Within ωB97M-V//ωB97X-D3(BJ), the gas-phase dissociative ionization e⁻ + AlMe3(NH3) → AlMe3 + NH3⁺ + 2 e⁻ (remark: not checked against measurements) is found to have a thermochemical threshold energy at 0 K of 11.08 eV.